Compound	Space group	Functional	Result
monoclinic MgIn2Te2Se2	No. 5	r2SCAN+rVV10 shifted to the HSE06 gap	589 nm index of refraction with vibration direction nearly normal to (001) 2.95; nb(589 nm) 2.96; principal refractive index at 589 nm (6° from a) 3.14
rhombohedral AcNb6Cl18	No. 148	r2SCAN+rVV10	me* (∥ ab) 40 m_e; electron effective mass along the c axis 37 m_e